Computed values

melt-quenched amorphous InGaZnO4 (quench rate 270 K/ps), O atom (neighbours Ga at 1.86 Å (which has 4 O), Ga at 1.88 Å (5 O), In at 2.22 Å (6 O)), defect-free, quenched sample 7, 1 eV broadening, energy scale calibrated to ZnO's measured peak by r²SCAN with a full core hole (remark: such values missed their lab check; a learned potential made the glass) → O K-edge onset energy (σ = 0.25 Mb) 532.49 eV, spectral centroid E_c of the oxygen K-edge absorption in the range 528 to 548 eV 538.54 eV, E_peak (O K-edge XAS, peak 1 of 3) 534.5 eV, O K-edge XAS peak position (peak 2 of 3) 539.3 eV, energy of the 3rd of 3 peaks in the O K-edge XAS spectrum 546.1 eV
a-InGaO (In:Ga = 1:5), O atom (neighbours Ga at 1.86 Å (which has 4 O), Ga at 1.88 Å (5 O), Ga at 2.10 Å (5 O)), defect-free, quenched sample 2, 1 eV broadening, energy scale calibrated to ZnO's measured peak by LAK with a full core hole on r²SCAN geometries (remark: such values missed their lab check; a learned potential made the glass) → O K-edge onset energy (σ = 0.25 Mb) 532.41 eV, spectral centroid E_c of the oxygen K-edge absorption in the range 528 to 548 eV 538.98 eV, E_peak (O K-edge XAS, peak 1 of 3) 534.4 eV, O K-edge XAS peak position (peak 2 of 3) 538.5 eV, energy of the 3rd of 3 peaks in the O K-edge XAS spectrum 546.3 eV